Calculated properties

* Sc2Sn3S7 [C2/m]: r²SCAN+rVV10 electron density-of-states effective mass 0.72 m₀, electron effective mass in the lightest direction 0.36 m₀, electron effective mass in the heaviest direction 0.57 m₀, energy separation to the next conduction band at the CBM 1.21 eV, DOS effective mass m_d* for holes 2.35 m₀, hole effective mass in the lightest direction 1.50 m₀
* ThPtIn [P-62m, no. 189]: r2SCAN meta-GGA ΔE_f -1.08 eV/atom
* Y2CdH2 [I4/mmm, no. 139]: DFT-LDA ΔE_f -0.72 eV/atom
* Bi2Br3Cl3 [P312, no. 149]: HSE06 hybrid DFT computed lowest direct bandgap 3.52 eV
* GeF2 [P41212, no. 92]: r2SCAN meta-GGA ΔE_f -2.17 eV/atom; vs measured: GeF2 (P212121): formation enthalpy -157.3 kcal/mol (single crystal, 298 K, fluorine bomb calorimetry)
* Fe3PtAl2 [P-3m1, no. 164]: DFT (PBE) net magnetization 1.04 μB/atom
* TaNbO2Cl4 [C2, no. 5]: r²SCAN+rVV10 with independent particles and HSE06's gap IPA optical dielectric constant 5.08, theoretical maximum solar cell efficiency for a film 500 nm thick 9.8 %, linear absorption coefficient at a wavelength of 589 nm 1.22 per μm
* Re2Pt4Si [P4/mmm, no. 123]: time-dependent LDA energy of the dominant peak in the electron energy-loss spectrum from time-dependent DFT 29.1 eV
* LaThN2I [I4mm, no. 107]: HSE06 hybrid DFT computed lowest direct bandgap 2.81 eV
* Ti2Ga [I4/mcm, no. 140]: r2SCAN meta-GGA net magnetization 0.00 μB/atom
* Ba2NF [R-3m, no. 166]: r²SCAN+rVV10 density 5.68 g cm⁻³, formation energy ΔE_cp relative to the most competing phases -17 meV/atom, atomisation energy per atom 4.56 eV/atom
* NaCo(CO3)2 [P-3, no. 147]: r2SCAN meta-GGA volume 10.5 Å3/atom
* Mg2RuH6 [Fm-3m, no. 225]: HSE06 hybrid DFT computed bandgap 4.53 eV
* LiScSiAs [P4/nmm, no. 129]: DFT (PBEsol) ΔE_f -0.76 eV/atom
* ThPd2Ge2 [I4/mmm, no. 139]: r2SCAN meta-GGA density 10.35 g cm⁻³, formation energy ΔE_cp relative to the most competing phases -52 meV/atom, atomisation energy per atom 5.21 eV/atom, DOS at the Fermi level 0.41 per eV per atom
* GaF3 [R-3c]: r²SCAN+rVV10 static ε_r 6.2
* Na2CdF4 [I-42d, no. 122]: r2SCAN meta-GGA computed bandgap 4.84 eV
* Y2MgCdSn2 [Immm], no spin: r2SCAN meta-GGA density 6.01 g cm⁻³, DOS at the Fermi level 0.296 per eV per atom
* AgCuGa2Se4 [I-4, no. 82]: a calculation of effective masses (r²SCAN on HSE06's structure, without spin-orbit coupling) hole effective mass in the lightest direction 0.48 m₀, largest principal effective mass of holes 0.97 m₀, energy separation between the highest and second-highest valence bands at the VBM k-point 0.17 eV, smallest splitting between the lowest and next conduction bands near the conduction band minimum 1.84 eV, closest approach in energy of the top valence band to the next lower band around the VBM 0.09 eV, r2SCAN mean effective mass m* of the heavier carrier type 0.73 m₀
* double perovskite Cs2AgAuCl6 [I4/mmm, no. 139]: HSE06 hybrid DFT computed bandgap 1.80 eV
* Cs2Sn2BrCl5 [P21/c, no. 14]: DD-RSH-CAM with spin-orbit coupling computed difference between the lowest direct and fundamental band gaps (E_dir − E_g) in DD-RSH-CAM 0.00 eV
* YB6 [Pm-3m]: DFT (PBEsol) net magnetization 0.00 μB/atom
* ScTi2B2O2 [R-3m, no. 166]: r²SCAN+rVV10 net magnetization 0.00 μB/atom
* NaTaN2 [R-3m, no. 166]: r²SCAN, from the elastic constants longitudinal elastic wave velocity of the polycrystalline aggregate 5.98 km/s, polycrystalline shear wave velocity v_s 3.63 km/s, Debye characteristic temperature from elastic data 500 K
* trigonal LiNbO3: HSE06, on the structure from r²SCAN, of the electrons alone, at long wavelengths HSE06 birefringence 0.062, HSE06 refractive index 2.140; vs measured: size of the birefringence 0.09 (single crystal, at 589 nm), refractive index 2.3 (at 488 nm, 298 K)
* AgHg2Te2I [Imm2, no. 44]: HSE06+D3 computed lowest direct bandgap 0.91 eV, density 7.34 g cm⁻³, formation energy ΔE_cp relative to the most competing phases 26 meV/atom
* Nd3AgSnS7 [P63, no. 173], spin-paired calculation: r2SCAN meta-GGA ΔE_f -1.65 eV/atom
* B2 YCd [Pm-3m, no. 221]: r²SCAN, for the best-conducting or the mean polarisation (remark: above a zero of ε1 at 0.86 eV that is too damped to count) ħω_p of the lowest plasmon (most conductive polarisation or polarisation average) 12.18 eV
* CdSn4Te5 [I4/m, no. 87]: r2SCAN meta-GGA ΔE_f -0.29 eV/atom
* SO2 [Aea2, no. 41]: HSE06 hybrid DFT computed lowest direct bandgap 4.87 eV
* Ho3SbO3 [C2/m]: r2SCAN meta-GGA B_0 113 GPa
* TiGeTe4 [Cmc21, no. 36]: r²SCAN+rVV10 largest principal effective mass of holes 0.84 m₀, energy separation between the highest and second-highest valence bands at the VBM k-point 0.17 eV, smallest splitting between the lowest and next conduction bands near the conduction band minimum 0.00 eV, closest approach in energy of the top valence band to the next lower band around the VBM 0.08 eV, abs(E_c↑ − E_c↓) 0.00 eV, splitting between the spin-up and spin-down valence band maxima 0.00 eV